- ZrTiTe4 (P2/m), +2% uniaxial strain along [001], other dimensions held: DFT-LDA calculated band gap 0.00 eV
- HgTiPt6 (P4/mmm): DFT-LDA density of states within about 0.2 eV of the Fermi level 0.769 states/eV per atom
- BaVO3 (Pm-3m), under uniaxial strain of +1.5% in the [111] direction: MACE-MPA-0 (machine-learned potential) volume 13.0 Å³/atom
- Ta3WCo8 (R3m), FM ordering: SCAN+rVV10 (remark: doubtful: it includes the strain energy of another functional's geometry) formation energy -0.07 eV/atom
- SiSn (P63mc), +1% isotropic strain within the (0001) plane: DFT (PBEsol) calculated band gap 0.00 eV
- Fe7Ni (Pmmm), -2.25% (001) biaxial strain, out-of-plane dimension fixed: DFT (PBEsol) density of states within about 0.2 eV of the Fermi level 1.225 states/eV per atom, spin polarisation near the Fermi level -4.23 %, largest spin moment on one atom 2.418 μB, energy relative to the unstrained cell 17.65 meV/atom, mean in-plane stress, positive in tension -11.79 GPa
- CoNi2Pb (P4/mmm): DFT (PBEsol) volume 13.1 Å³/atom
- Sr2ZnO3 (P-3m1): sX-LDA calculated smallest direct gap 4.389 eV
- Mn5Au (P-62m): AM05+SOC density of states within about 0.2 eV of the Fermi level 1.311 states/eV per atom, largest spin moment on one atom 3.525 μB, largest orbital moment on one atom, in size 0.056 μB
- Pt3ZnPbSb (Cm): SevenNet-l3i5 (machine-learned potential) energy relative to the Amm2 order -10.69 meV/atom
- MoPt3 (Pm-3m): r2SCAN meta-GGA net magnetic moment 0.53 μB/atom
- Nb5Se4 (I4/m): TM density of states within about 0.2 eV of the Fermi level 0.547 states/eV per atom
- Zr2V2B3 (C2/m), +1% isotropic strain within the (010) plane: AM05 density of states within about 0.2 eV of the Fermi level 0.701 states/eV per atom
- copper aluminium disulphide (CuAlS2) (P42/m): DFT (PBEsol) elastic constant C13 3.99 GPa, elastic constant C33 69.52 GPa, elastic constant C44 3.45 GPa, Poisson's ratio (Hill average) 0.268, longitudinal speed of sound in a polycrystal 2.897 km/s, transverse speed of sound in a polycrystal 1.630 km/s
- Ag2CuAu3 (P3m1), at the lattice parameters of Ag2CuIn3: r2SCAN meta-GGA mean distance to the nearest neighbour 2.858 Å, mean distance from the Au site to its first shell of neighbours 3.062 Å
- W4CuAgGa2 (Pm): HSEsol volume 15.1 Å³/atom